Simulation summary

BaNp2F8 (C2/m, monoclinic); r2SCAN+U; average volume of barium atoms by Bader partitioning: 23.6 Å³; average volume of neptunium atoms by Bader partitioning: 18.0 Å³; average volume of fluorine atoms by Bader partitioning: 14.2 Å³
Li2CaHfF8 (I-4, tetragonal); DFT (r2SCAN); VB1–VB2 splitting: 0.00 eV